* hexagonal Pd$_{2}$Ge, +3% biaxial strain in the (0001) plane: DFT-PBEsol strain along the (0001) plane normal -5.595 %
* O3-NaRhO2 (R-3m), +0.75% biaxial strain in the (0001) plane: DFT-PBEsol strain along the (0001) plane normal -0.669 %